{"compound": "CO2 adsorbed on bare α-quartz SiO2(0001) with siloxane-bridge termination", "system": "molecularly adsorbed at 0.70 per nm²", "method": "r²SCAN+rVV10", "d_min(C_ads···O_surf), nonbonded [Å]": 2.96, "largest change in C-O bond length on adsorption [Å]": 0.001}